Computed values

HfGeTe (space group P4/nmm) / r²SCAN+rVV10 / nearest neighbours (Ge–Ge) 2.73 Å / nearest neighbours (Hf–Ge) 2.84 Å / nearest neighbours (Hf–Te) 2.96 Å
Zn2MnAl3S8 (space group R-3m), at 600 K / r2SCAN (remark: metallic, and in good metals electrons carry most of the heat; the lattice part leaves out scattering by electrons, so may be too high) / lattice thermal conductivity (a) 4.2 W/(m K) / lattice thermal conductivity (b) 4.2 W/(m K) / lattice thermal conductivity (c) 4.2 W/(m K)
Ag3NbSe2S2 (space group Cmm2), electrons / r²SCAN+SOC / highest power factor over relaxation time (300 K) 13 ×10¹⁰ W/(m K² s) / highest power factor over relaxation time (600 K) 21 ×10¹⁰ W/(m K² s) / highest power factor over relaxation time (900 K) 21 ×10¹⁰ W/(m K² s)
BaSr$_{2}$Si$_{3}$O$_{9}$ (space group P$\bar{1}$), free carriers (electrons) / HSE06+SOC / Seebeck coefficient at 300 K (doping 1e+18 per cm³) -390 μV/K / Seebeck coefficient at 300 K (doping 1e+19 per cm³) -200 μV/K / Seebeck coefficient at 300 K (doping 1e+20 per cm³) -61 μV/K
NaCl-type NdN / r2SCAN / nearest neighbours (Nd–N) 2.58 Å
AgSiF6 (space group P-1, no. 2), for T = 300 K / r2SCAN / median free path (heat carriers) 13 nm / median speed (heat carriers) 2.6 km/s / median lifetime (heat carriers) 4.7 ps
RbNdTa$_{2}$O$_{7}$ (space group P4/mmm), holes in the valence band / r²SCAN+SOC / Seebeck coefficient at 300 K (doping 1e+18 per cm³) 687 μV/K / Seebeck coefficient at 300 K (doping 1e+19 per cm³) 489 μV/K / Seebeck coefficient at 300 K (doping 1e+20 per cm³) 291 μV/K / Seebeck coefficient at 300 K (doping 1e+21 per cm³) 112 μV/K
Rb3In(IO3)6 (space group P-1) / r2SCAN / volume 17.5 Å³/atom
NaBa$_{2}$IO$_{6}$ (space group Fm$\bar{3}$m) / r2SCAN / vibrational free energy (50 K) 59 meV/atom / vibrational free energy (100 K) 56 meV/atom / vibrational free energy (200 K) 44 meV/atom / vibrational free energy (298 K) 23 meV/atom / vibrational free energy (600 K) -78 meV/atom / vibrational free energy (1000 K) -268 meV/atom
YAg$_{3}$P$_{2}$S$_{8}$ (space group C2/c), holes in the valence band / r²SCAN+SOC / highest power factor over relaxation time (300 K) 7.1 ×10¹⁰ W/(m K² s) / highest power factor over relaxation time (600 K) 9.6 ×10¹⁰ W/(m K² s) / highest power factor over relaxation time (900 K) 12 ×10¹⁰ W/(m K² s)
Cu$_{4}$HfSe$_{4}$ (space group I$\bar{4}$2m) / r2SCAN / strongest infrared line 265 cm-1 / strongest infrared line's intensity 243 km/mol / total infrared intensity 483 km/mol / highest polar longitudinal frequency 272 cm-1
Ba$_{2}$Fe$_{2}$Ti$_{4}$O$_{13}$ (space group C2/m) / r²SCAN+U / mean on site force constant (Ba) 92 N/m / mean on site force constant (Fe) 254 N/m / mean on site force constant (Ti) 368 N/m / mean on site force constant (O) 196 N/m
Ba$_{5}$Nd$_{8}$Mn$_{4}$O$_{21}$ (space group I4/m) / r²SCAN+U (remark: without LO-TO splitting) / top optical phonon 576 cm-1
Li$_{3}$LaBi$_{2}$ (space group P$\bar{3}$m1) / r2SCAN / static permittivity 28.7
Ca$_{2}$V$_{2}$O$_{7}$(O$_{2}$) (space group C2/c) / r2SCAN / mean phonon frequency (Ca) 207 cm-1 / mean phonon frequency (V) 420 cm-1 / mean phonon frequency (O) 407 cm-1
SrCa(O2)2 (space group C2/m) / r2SCAN / energy above hull 37 meV/atom / cohesive energy 4.63 eV/atom / density 3.87 g/cm³
CaPdIn$_{4}$ (space group Cmcm) / r2SCAN / phonon energy below which half of the resistivity at 77 K lies 8.2 meV
Ba$_{2}$CrWO$_{6}$ (space group I4/mmm) / r²SCAN+U and HSE06 / electronic permittivity 4.81 / ionic permittivity 19.3 / refractive index 2.19 / birefringence 0.101 / reflectance below the gap 0.140 / electronic polarisability 18.5 Å³ per formula unit
PtSn$_{3}$S$_{8}$ (space group R$\bar{3}$m), at 300 K / r²SCAN+rVV10 / lattice thermal conductivity (a) 20 W/(m K) / lattice thermal conductivity (b) 20 W/(m K) / lattice thermal conductivity (c) 2.2 W/(m K)
MgSe (space group R3m) / r²SCAN and r²SCAN+rVV10 (remark: signs depend on the cell's orientation) / Pockels coefficient (r33) 0.61 pm/V / Pockels coefficient (r13) -0.06 pm/V / Pockels coefficient (r22) -0.03 pm/V / Pockels coefficient (r51) -0.01 pm/V
Cd2SiO4 (space group Fddd), at 600 K / r2SCAN / lattice thermal conductivity (a) 1.9 W/(m K) / lattice thermal conductivity (b) 1.9 W/(m K) / lattice thermal conductivity (c) 2.5 W/(m K)
HfZr3C4 (space group Pm-3m) / PBEsol+SOC / resistivity rise at 300 K 0.52 % per K / resistivity at 77 K 0.91 μΩ cm / resistivity of 8nm wire along best of three axes at 300 K 47 μΩ cm / current weighted mean free path at 300 K 23 nm / Drude lifetime at 300 K 31 fs / electronic thermal conductivity by Wiedemann Franz at 300 K 44 W/(m K)
LiGaGeO4 (space group R-3) / r2SCAN / rms displacement at 298 K (O, c) 0.089 Å / rms displacement at 298 K (O, perpendicular to c) 0.102 Å
VSiF6 (space group R-3) / r²SCAN+U / highest mode slope 6.2 cm-1/GPa / highest mode Gruneisen parameter 0.27 / least Gruneisen parameter of modes from 50 cm-1 0.02 / bulk modulus 30 GPa